Simulation summary

With DFT-LDA, we obtain for the (112̄0) face of potassium dichloroiodate(I) (P6₃/mmc) (film 12.5 angstroms in thickness) a surface energy of 0.17 J/m2.